Calculations on Ru(acac)(CO)2* → Ru(CO)2* + acac* on Ru(0001) (acac: acetylacetonate) with harmonic transition-state theory on r²SCAN+rVV10//rev-vdW-DF2 (remark: the same calculation in rev-vdW-DF2 missed its lab check on barriers) yield a log10 kf(200 °C) in s⁻¹ of 5.8, a log10 kf(300 °C) in s⁻¹ of 7.3, a log10 kf(400 °C) in s⁻¹ of 8.4 and a log10 kb (s⁻¹ per site, unit coverages) at 300 °C of 7.7. Calculations on Y-doped tetragonal (P42/nmc) HfO2 with Y on 6.25% of cation sites and compensating vacancies on 1.56% of O sites (clamped to the polar phase's (001) plane at +2% biaxial strain, in its own lowest orientation, one quasi-random Hf30Y2O63 cell) with r²SCAN+rVV10 (remark: not checked against measurements; the tetragonal cell is distorted, and is tetragonal only on average) yield a calculated Eg (counting any defect levels) of 4.9 eV. Calculations on an In atom (neighbours O at 2.10, 2.12, 2.14 and 2.23 Å; H at 1.81 Å; nearest metal Ga at 3.16 Å; 1.81 Å from the defect) at interstitial H (charge -1; as H on metal; nearest metals In at 1.8 Å, In at 2.1 Å, Zn at 2.9 Å, In at 3.4 Å and In at 3.5 Å) in amorphous InGaZnO4 of low density (5.53 g/cm³) with r²SCAN ΔSCF (remark: not checked against measurements; a learned potential made the glass; usually not the lowest form at this charge; without the cell's charged background, about 0.2 eV higher per unit of positive charge) yield an EB(In 3d) − ⟨EB(In 3d, defect-free film)⟩ of -0.09 eV. Calculations on Sc on W's site in 2H-WS2 [P63/mmc] with DD-RSH-CAM (remark: less sure for a partly filled d or f shell; this method missed its lab check) yield a charge-state transition level (-/2-) referenced to the VBM of 0.99 eV and a charge-state transition level (-/2-) under the CBM of 0.63 eV. Calculations on the vacancy-hydrogen pair (v(Si)–H(i)) in c-silicon (charge -1, spin 1, about C3v symmetry, nucleus: Si with 4 Si at 2.36 Å, 3.95 Å from the atom with the most spin, mean of 3 alike) with PBEsol on HSE06 geometries (remark: the ground state is unsure; the isotropic part lacks core polarization) yield a ²⁹Si isotropic hyperfine coupling constant of -9.59 MHz and a ²⁹Si dipolar hyperfine coupling T (A∥ = a_iso + 2T) of -1.51 MHz. With r²SCAN+rVV10, we obtain for an O atom (bonded to H and C; donating an H bond to F) of intact adsorbed acetic acid on amorphous Al2O3 with 7.2 F per nm² (coverage 0.90 per nm²) (remark: one small patch, and a learned potential made the glass; the surface is metastable, as it has a lower form) an O–H bond length of 0.99 angstrom, an O–C bond length of 1.29 angstrom, a H···acceptor distance of the hydrogen bond donated to F of 1.73 angstrom and a vertical distance above the highest heavy atom of the adsorbate-free surface of 1.0 angstrom. With r²SCAN+rVV10 on rescaled rev-vdW-DF2 geometries, we obtain for substitutional Mg at a lattice site 2.2 Å below the stepped Ir(211) surface (remark: the same calculation in rev-vdW-DF2 missed its lab check on pure metals) a substitutional energy of Mg at the Ir site (μ_Mg and μ_Ir from the pure solids) of -1.25 eV and a segregation energy relative to the equivalent site 4.6 Å below the surface (negative if this site is favored) of -0.63 eV. Calculations on yttrium and niobium co-doped tetragonal-phase Hf0.5Zr0.5O2 (P42/nmc), at 12.5% and 12.5% of cation sites, respectively (stress-free, one quasi-random Hf12Zr12Y4Nb4O64 cell) with r²SCAN+rVV10 yield an average Born effective charge of Y of 4.04 e, an average Born effective charge of Hf of 5.35 e, an average Born effective charge of Zr of 5.43 e, an average Born effective charge of Nb of 5.95 e and an average Born effective charge of O of -2.65 e. With ωB97M-V//PBE0-D3(BJ), we obtain for the gas-phase reaction GeF4(CO) → GeF4 + CO (remark: not checked against measurements; a ligand is only loosely held) a bond dissociation enthalpy at 298 K of 6.7 kJ/mol, a Gibbs free energy change of the reaction at 298 K and 1 bar of -24 kJ/mol, a Gibbs free energy change of the reaction at 500 K and 1 bar of -48 kJ/mol and a Gibbs free energy change of the reaction at 700 K and 1 bar of -72 kJ/mol. With HSE06 + one-dimensional multiphonon theory, we obtain for a copper interstitial defect (Cu(i)) in monoclinic hafnia (net spin 0 μB at charge +3 and 1 μB at charge +2) (remark: the host also self-traps holes; the repulsion is overstated; such values missed their lab check badly, and real capture can be far faster) a direct nonradiative multiphonon hole capture cross section at T = 300 K, initial charge state +2 of 2.2e-20 cm², a direct nonradiative multiphonon hole capture cross section at T = 150 K, initial charge state +2 of 4.9e-22 cm², a direct nonradiative multiphonon hole capture cross section at T = 450 K, initial charge state +2 of 1.4e-19 cm², a direct multiphonon rate coefficient for hole capture at T = 300 K into the defect with initial charge q = +2 of 1.5e-13 cm³/s and an Ea of the hole-capture cross-section σp(T) around 300 K (initial charge state q = +2) of 0.13 eV. Calculations on the gas-phase reaction Al(CH2CHCH2)(C2H5)2 → Al(C2H5)2 + CH2CHCH2 with a collision-limit estimate on ωB97M-V//PBE0-D3(BJ) with Lindemann falloff (remark: not checked against measurements) yield a log10(k_max / s⁻¹) at 300 °C in 100 Pa N2, with k_max an upper bound on the rate constant of -8.0. With ωB97M(2) with measured sublimation enthalpies and rev-vdW-DF2's formation energy of the solid, we obtain for the reaction Ni(CH2CHCH2)Cp(g) + SiH3CH3(g) → NiSi(s) + 9/5 CpH(g) + 13/5 H2(g) (remark: the same calculation in ωB97M-V missed its lab check) a reaction enthalpy ΔH at T = 298 K of 0.81 eV. With DFT (r2SCAN), we obtain for an O atom (bonded to 1 In and 2 Ga at 1.80 to 2.13 Å) in amorphous In-Ga oxide (In:Ga = 1:2) (defect-free, quenched sample 2) (remark: such values missed their lab check; a learned potential made the glass) a NQCC C_Q for ¹⁷O of 5.93 MHz and an electric field gradient asymmetry parameter of 0.62. With r²SCAN+rVV10, we obtain for the reaction Cl(g) → Cl(surface) on initially bare TiN(100), after adsorbing 16.8 Cl per nm² (0.71 nm² cell) (remark: not checked against measurements; a rebuilt layer, which a real surface needn't reach; the slab may be too thin) a mean energy change of the reaction on going from zero to this coverage of -3.08 eV. Calculations on a hafnium-on-silicon substitution (Hf(Si)) in zinc-blende GeSi (in the growth that favours it most, with chemical potentials relative to the elements of -1.72 eV for Hf and 0 eV for Si) with r²SCAN with HSE06 band edges (remark: not checked against measurements) yield a formation energy at the VBM for charge state +1 of 3.80 eV, a formation energy at the VBM for charge state 0 of 3.88 eV, a formation energy at the VBM for charge state -1 of 5.20 eV and a defect formation energy E^f for a mid-gap Fermi level of 3.88 eV. With ωB97X-D3(BJ), we obtain for the gas-phase abstraction Cu(iPr-amd) + H → Cu(CH3CH(CH3)NC(CH2)NCH(CH3)CH3) + H2 (iPr-amd: N,N'-diisopropylacetamidinate) a C–H interatomic distance for the bond that reacts in the first reactant of 1.10 angstrom, a MBO of the reacting C–H bond in reactant 1 of 0.94, a Hirshfeld charge of Cu in the first reactant of 0.36 e and a first-reactant Hirshfeld net charge on the reacting C of -0.11 e. With DFT (r2SCAN), we obtain for a hydrogen interstitial defect (H(i)) in zinc-blende aluminum arsenide (in the lowest form on its migration path) (remark: not checked against measurements) a lowest eigenvalue of the elastic dipole tensor in charge state -1, with the Fermi level at the VBM (positive for lattice expansion) of -2.2 eV, an intermediate principal component of the defect elastic dipole in charge state -1, Fermi energy at the valence-band maximum, positive for a defect that expands the host of 1.0 eV and a highest principal component of the elastic dipole tensor, P_max (charge state -1, Fermi level at the valence band maximum, positive for expansion of the host) of 2.0 eV. With transition-state theory on optB88-vdW//r²SCAN+rVV10, we obtain for acetic acid adsorbed on AlN(0001), with NH2 on three in four of the top Al atoms and NH3 on the rest (1.00 nm² cell, gas at 10 Pa) (remark: not checked against measurements; the polar slab has an unscreened field) a log10 of the equilibrium fractional coverage by the intact molecule at 250 °C, ignoring reactions of -6.9. With r²SCAN on r²SCAN+rVV10 geometries, we obtain for Cr_Al substitutional defect at the 180° DW on (10-10) in wz-AlN (the zigzag inversion boundary IDB*, charge 0, one defect per 93 Å² of wall) (remark: not checked against measurements) a defect binding energy at the domain wall, where positive values favour binding of 0.233 eV and a magnitude of the energy change of the defect from one domain to the other of 0.000 eV. Calculations on the reaction Co(CO)3(NO)(g) + Al(CH3)3(g) → CoAl(s) + HCN(g) + 4 CO(g) + 2 H2(g) + CH4(g) with optB88-vdW//rev-vdW-DF2 (remark: this method missed its lab check, putting depositions too far uphill) yield a ΔE_rxn (electronic) of 2.34 eV, a Gibbs reaction energy at 200 °C, all gases at 1 bar each of -1.72 eV, a Gibbs reaction energy at 300 °C, all gases at 1 bar each of -2.45 eV and a Gibbs reaction energy at 400 °C, all gases at 1 bar each of -3.17 eV. Calculations on a C atom (bonded to 3 H and C; C-C 1.51 Å) of gaseous N,N'-diisopropylacetamidine (HiPr-amd) (isolated molecule) with r²SCAN on r²SCAN+rVV10 geometries yield a Bader charge on C in the ground state of -0.04 e and a C Bader charge (core-hole state, incl. hole charge) of -1.12 e. With DFT (r2SCAN), we obtain for N on Si's site in beta-Si3N4 [P63/m] (charge +1, Cs symmetry, atom: the defect's N, with 4 N as neighbours) an on-site force constant along the stiffest axis (all other atoms fixed) of 21.9 eV/Å², an intermediate principal value of the onsite force-constant tensor Φii (all other atoms clamped) of 21.8 eV/Å² and an on-site IFC (softest axis, other atoms fixed) of 18.3 eV/Å². Calculations on vacant O site in amorphous Ga–Zn oxide (Ga:Zn = 5:1) (174-atom sample no. 2, Fermi level at the conduction band minimum, against ½O2) with HSE06 (relaxed in HSE06) (remark: a learned potential made the glass; not checked against measurements) yield an E_form,min + E_mig (long-range), charge +2 of 5.29 eV. With HSE06 on r²SCAN geometries, we obtain for an H atom (neighbours Ga at 1.69 Å (which has 4 O), In at 1.94 Å (6 O); nearest O at 2.27 and 2.54 Å) at interstitial H (charge -1; as H on metal; nearest metals Ga at 1.7 Å, In at 1.9 Å, In at 3.0 Å, Ga at 3.0 Å and In at 3.2 Å) in amorphous In-Ga-Zn-O (In:Ga:Zn = 2:1:2) (remark: such values missed their lab check, which had only other elements; a learned potential made the glass; usually not the lowest form at this charge) a ²H quadrupole coupling constant C_Q of 0.051 MHz and an electric field gradient asymmetry parameter of 0.58.